Computed values

We ran DFT (PBEsol) on orthorhombic Sn2GePb5 (#25) (+2% isotropic strain within the (001) plane) and found that its average DOS within approximately ±0.2 eV of the Fermi level is 0.221 states/eV per atom, its strain energy Es is 3.213 meV atom⁻¹ and its average in-plane stress (tensile positive) is 0.698 GPa.
We ran DFT (PBEsol) on tetragonal Ag2In4Sn (#107) (+2.4% biaxial strain in (100), no Poisson relaxation) and found that its average DOS within approximately ±0.2 eV of the Fermi level is 0.465 states/eV per atom, its strain energy Es is 9.508 meV atom⁻¹ and its average in-plane stress (tensile positive) is 2.541 GPa.
We ran DFT (PBEsol) on B2 AgZn (+2% strain along the [111] axis, no transverse cell relaxation) and found that its average DOS within approximately ±0.2 eV of the Fermi level is 0.246 states/eV per atom, its average vF is 14.51 10⁵ m/s, its strain energy Es is 3.873 meV atom⁻¹ and its uniaxial stress (tension positive) is 3.925 GPa.
We ran SCAN on hexagonal TiRu (#187) and found that its average DOS within approximately ±0.2 eV of the Fermi level is 0.883 states/eV per atom and its average vF is 4.118 10⁵ m/s.
When tetragonal La2MnAlO6 (#123) is calculated with DFT (PBE) (remark: doubtful: the average over energy may be far from the value at the Fermi level itself, and can even change the other way), the average DOS within approximately ±0.2 eV of the Fermi level is 0.154 states/eV per atom and the spin polarization around the Fermi energy is -21.66 %.
When trigonal InTe2 (#164) (-1% isotropic strain within the (001) plane) is calculated with DFT (PBEsol), the average DOS within approximately ±0.2 eV of the Fermi level is 0.585 states/eV per atom.
When HfZrTiN3 (P3m1) (+2.4% biaxial strain in the (0001) plane, other dimensions held) is calculated with DFT (r2SCAN), the average DOS within approximately ±0.2 eV of the Fermi level is 0.367 states/eV per atom, the strain energy Es is 22.76 meV atom⁻¹ and the average in-plane stress (tensile positive) is 13.41 GPa.
When hexagonal Li2PbSi (#194) (at p = 0.5 GPa) is calculated with DFT (PBE) (remark: doubtful), the average DOS within approximately ±0.2 eV of the Fermi level is 0.362 states/eV per atom.
When tetragonal Zr3Nb2C5 (#139) (same cell size and shape as Ta3Nb2C5) is calculated with DFT (PBE), the average DOS within approximately ±0.2 eV of the Fermi level is 0.282 states/eV per atom.
When B20 NiSi (P213) (+0.8% biaxial strain in the (001) plane) is calculated with DFT-LDA, the average DOS within approximately ±0.2 eV of the Fermi level is 0.315 states/eV per atom, the strain energy Es is 0.653 meV atom⁻¹ and the average in-plane stress (tensile positive) is 1.003 GPa.
We ran SCAN on PbZnSTe (P4/mmm) (at 1.5 GPa) and found that its average DOS within approximately ±0.2 eV of the Fermi level is 0.302 states/eV per atom and its average vF is 5.915 10⁵ m/s.
When tetragonal Fe6GeSi (#123) is calculated with DFT (r2SCAN), the average DOS within approximately ±0.2 eV of the Fermi level is 0.447 states/eV per atom, the spin polarization around the Fermi energy is 1.73 % and the largest local magnetic moment (spin contribution) is 2.663 μB.
We ran DFT-LDA on trigonal WTiS3Se (#156) (at p = 4.5 GPa) and found that its average DOS within approximately ±0.2 eV of the Fermi level is 0.295 states/eV per atom.
We ran DFT-LDA on MoSi2-type AlAu2 and found that its average DOS within approximately ±0.2 eV of the Fermi level is 0.236 states/eV per atom and its average vF is 12.37 10⁵ m/s.
When trigonal CrFeAs2 (#164) is calculated with optB88-vdW, the average DOS within approximately ±0.2 eV of the Fermi level is 0.589 states/eV per atom, the average vF is 3.582 10⁵ m/s, the spin polarization around the Fermi energy is 37.69 % and the largest local magnetic moment (spin contribution) is 2.344 μB.
We ran DFT (r2SCAN) on cubic CoPtAl2 (#225) and found that its average DOS within approximately ±0.2 eV of the Fermi level is 0.192 states/eV per atom, its average vF is 9.873 10⁵ m/s, its spin polarization around the Fermi energy is 40.49 %, its Voigt–Reuss–Hill shear modulus is 92.17 GPa, its E_Hill is 236.9 GPa and its elastic tensor component C11 is 266.1 GPa.